Within DFT (r2SCAN), Al₂CuAgS₄ (space group I-42m, no. 121) is found to have a lattice thermal conductivity along the a axis at 300 K from the Boltzmann transport equation with r2SCAN of 4.16 W/mK, a phonon thermal conductivity along b at 300 K from r²SCAN Boltzmann transport calculations of 4.16 W/mK, a r2SCAN BTE lattice thermal conductivity along c at 300 K of 1.99 W/mK, a phonon mean free path at which the normalized cumulative κ_L reaches 0.5 (BTE with r2SCAN, T = 300 K) of 18.4 nm, an average lattice thermal conductivity κ_L at 300 K without isotope scattering (Boltzmann transport equation, r2SCAN) of 3.45 W/mK and a 4-phonon to total scattering rate ratio for heat-carrying modes (phonon BTE, r2SCAN, 300 K) of 18.9 %. VTe₄ (space group P4/mcc, no. 124) was studied in r2SCAN+rVV10 (remark: without scattering by spins), where its lattice thermal conductivity along the a axis at 300 K from the Boltzmann transport equation with r2SCAN equals 3.63 W/mK, its phonon thermal conductivity along b at 300 K from r²SCAN Boltzmann transport calculations equals 3.63 W/mK, its r2SCAN BTE lattice thermal conductivity along c at 300 K equals 7.49 W/mK, its average lattice thermal conductivity κ_L at 300 K without isotope scattering (Boltzmann transport equation, r2SCAN) equals 5.03 W/mK and its LTC in the direction of easiest heat flow at 300 K from the phonon Boltzmann equation at the r2SCAN level equals 7.49 W/mK. CoZn₇Te₈ (space group Pmm2, no. 25) was studied in r2SCAN+rVV10 (remark: without scattering by spins), where its lattice thermal conductivity along the a axis at 300 K from the Boltzmann transport equation with r2SCAN equals 19.87 W/mK, its phonon thermal conductivity along b at 300 K from r²SCAN Boltzmann transport calculations equals 18.83 W/mK, its r2SCAN BTE lattice thermal conductivity along c at 300 K equals 18.40 W/mK, its average lattice thermal conductivity κ_L at 300 K without isotope scattering (Boltzmann transport equation, r2SCAN) equals 19.70 W/mK and its LTC in the direction of easiest heat flow at 300 K from the phonon Boltzmann equation at the r2SCAN level equals 19.87 W/mK. Within r2SCAN+rVV10, In3AsSe6 (space group P-1) is found to have a lattice thermal conductivity along the a axis at 300 K from the Boltzmann transport equation with r2SCAN of 1.33 W/mK, a phonon thermal conductivity along b at 300 K from r²SCAN Boltzmann transport calculations of 0.87 W/mK, a r2SCAN BTE lattice thermal conductivity along c at 300 K of 0.63 W/mK, a phonon mean free path at which the normalized cumulative κ_L reaches 0.5 (BTE with r2SCAN, T = 300 K) of 11.3 nm, an average lattice thermal conductivity κ_L at 300 K without isotope scattering (Boltzmann transport equation, r2SCAN) of 0.91 W/mK and a 4-phonon to total scattering rate ratio for heat-carrying modes (phonon BTE, r2SCAN, 300 K) of 9.3 %. FeCuSe₂ (space group P-42m, no. 111) was studied in DFT (r2SCAN) (remark: without scattering by spins), where its lattice thermal conductivity along the a axis at 300 K from the Boltzmann transport equation with r2SCAN equals 4.41 W/mK, its phonon thermal conductivity along b at 300 K from r²SCAN Boltzmann transport calculations equals 4.41 W/mK, its r2SCAN BTE lattice thermal conductivity along c at 300 K equals 6.31 W/mK, its average lattice thermal conductivity κ_L at 300 K without isotope scattering (Boltzmann transport equation, r2SCAN) equals 5.09 W/mK and its LTC in the direction of easiest heat flow at 300 K from the phonon Boltzmann equation at the r2SCAN level equals 6.31 W/mK. Within DFT (r2SCAN), Mo₃Ga₄Mn₂BeMgO₁₆ (space group P3m1, no. 156) (remark: without scattering by spins) is found to have a lattice thermal conductivity along the a axis at 300 K from the Boltzmann transport equation with r2SCAN of 10.85 W/mK, a phonon thermal conductivity along b at 300 K from r²SCAN Boltzmann transport calculations of 10.85 W/mK, a r2SCAN BTE lattice thermal conductivity along c at 300 K of 6.80 W/mK, an average lattice thermal conductivity κ_L at 300 K without isotope scattering (Boltzmann transport equation, r2SCAN) of 9.59 W/mK and a LTC in the direction of easiest heat flow at 300 K from the phonon Boltzmann equation at the r2SCAN level of 10.85 W/mK. Within r2SCAN+rVV10, ordered Mg₀.₅Cd₀.₅GeAs₂ (space group I-4, no. 82) is found to have a lattice thermal conductivity along the a axis at 300 K from the Boltzmann transport equation with r2SCAN of 8.64 W/mK, a phonon thermal conductivity along b at 300 K from r²SCAN Boltzmann transport calculations of 8.64 W/mK, a r2SCAN BTE lattice thermal conductivity along c at 300 K of 8.06 W/mK, a phonon mean free path at which the normalized cumulative κ_L reaches 0.5 (BTE with r2SCAN, T = 300 K) of 212.0 nm, an average lattice thermal conductivity κ_L at 300 K without isotope scattering (Boltzmann transport equation, r2SCAN) of 8.60 W/mK and a 4-phonon to total scattering rate ratio for heat-carrying modes (phonon BTE, r2SCAN, 300 K) of 11.4 %. Within r2SCAN+rVV10, alpha-TiNBr is found to have a lattice thermal conductivity along the a axis at 300 K from the Boltzmann transport equation with r2SCAN of 17.57 W/mK, a phonon thermal conductivity along b at 300 K from r²SCAN Boltzmann transport calculations of 11.47 W/mK, a r2SCAN BTE lattice thermal conductivity along c at 300 K of 1.21 W/mK, a phonon mean free path at which the normalized cumulative κ_L reaches 0.5 (BTE with r2SCAN, T = 300 K) of 32.0 nm, an average lattice thermal conductivity κ_L at 300 K without isotope scattering (Boltzmann transport equation, r2SCAN) of 10.22 W/mK and a 4-phonon to total scattering rate ratio for heat-carrying modes (phonon BTE, r2SCAN, 300 K) of 13.0 %. Pb₄SrSe₅ (space group R-3m, no. 166) was studied in r2SCAN+rVV10, where its lattice thermal conductivity along the a axis at 300 K from the Boltzmann transport equation with r2SCAN equals 1.01 W/mK, its phonon thermal conductivity along b at 300 K from r²SCAN Boltzmann transport calculations equals 1.01 W/mK, its r2SCAN BTE lattice thermal conductivity along c at 300 K equals 0.94 W/mK, its phonon mean free path at which the normalized cumulative κ_L reaches 0.5 (BTE with r2SCAN, T = 300 K) equals 10.4 nm, its average lattice thermal conductivity κ_L at 300 K without isotope scattering (Boltzmann transport equation, r2SCAN) equals 0.99 W/mK and its 4-phonon to total scattering rate ratio for heat-carrying modes (phonon BTE, r2SCAN, 300 K) equals 12.4 %. Within DFT (r2SCAN), GdMgRuB6 (space group P2/m) (remark: without scattering by electrons or spins; metallic, and in good metals electrons carry most of the heat; the lattice part leaves out scattering by electrons, so may be too high) is found to have a lattice thermal conductivity along the a axis at 300 K from the Boltzmann transport equation with r2SCAN of 16.89 W/mK, a phonon thermal conductivity along b at 300 K from r²SCAN Boltzmann transport calculations of 25.31 W/mK, a r2SCAN BTE lattice thermal conductivity along c at 300 K of 14.71 W/mK, an average lattice thermal conductivity κ_L at 300 K without isotope scattering (Boltzmann transport equation, r2SCAN) of 21.00 W/mK and a LTC in the direction of easiest heat flow at 300 K from the phonon Boltzmann equation at the r2SCAN level of 25.31 W/mK. ordered PbAs₀.₂₅P₀.₇₅ (space group P-1, no. 2) was studied in r2SCAN+rVV10, where its lattice thermal conductivity along the a axis at 300 K from the Boltzmann transport equation with r2SCAN equals 1.49 W/mK, its phonon thermal conductivity along b at 300 K from r²SCAN Boltzmann transport calculations equals 1.58 W/mK, its r2SCAN BTE lattice thermal conductivity along c at 300 K equals 0.79 W/mK, its phonon mean free path at which the normalized cumulative κ_L reaches 0.5 (BTE with r2SCAN, T = 300 K) equals 74.4 nm, its average lattice thermal conductivity κ_L at 300 K without isotope scattering (Boltzmann transport equation, r2SCAN) equals 1.30 W/mK and its 4-phonon to total scattering rate ratio for heat-carrying modes (phonon BTE, r2SCAN, 300 K) equals 11.1 %. VS₃ (space group P2₁/m, no. 11) was studied in r2SCAN+rVV10 (remark: without scattering by spins), where its lattice thermal conductivity along the a axis at 300 K from the Boltzmann transport equation with r2SCAN equals 9.52 W/mK, its phonon thermal conductivity along b at 300 K from r²SCAN Boltzmann transport calculations equals 13.35 W/mK, its r2SCAN BTE lattice thermal conductivity along c at 300 K equals 1.38 W/mK, its average lattice thermal conductivity κ_L at 300 K without isotope scattering (Boltzmann transport equation, r2SCAN) equals 8.09 W/mK and its LTC in the direction of easiest heat flow at 300 K from the phonon Boltzmann equation at the r2SCAN level equals 13.35 W/mK.